Calculated properties

When antifluorite Na2Se (space group Fm-3m) (+2% (110) biaxial strain, out-of-plane dimension fixed) is calculated with HSE06@PBE, the computed smallest direct gap is 2.801 eV.
When Li2O (space group Pn-3m) is calculated with HSE, the computed smallest direct gap is 4.624 eV.
We ran r²SCAN on RbYOTe (space group Pmm2) and found that its computed smallest direct gap is 0.529 eV.
We ran PBE0 on Al2PAs (space group P-4m2) and found that its computed smallest direct gap is 2.940 eV.
Experimentally, BaTiO3 (P4mm) has a smallest direct gap of 3.05 eV (tetragonal, single crystal, 298 K, from k^2 extrapolation, optical absorption edge). We ran TPSS on tetragonal BaTiO3 and found that its computed smallest direct gap is 2.429 eV.
We ran HSE on WMoSi4 (space group P2) ((001) plane strained biaxially by +1.5%) and found that its computed smallest direct gap is 0.938 eV.
When CdZn5S3Se3 (space group P3m1) is calculated with HSE06@PBE, the computed smallest direct gap is 2.106 eV.
We ran LAK on ZrSi3O8 (space group P3) (at a pressure of 1.5 GPa) and found that its computed smallest direct gap is 5.310 eV.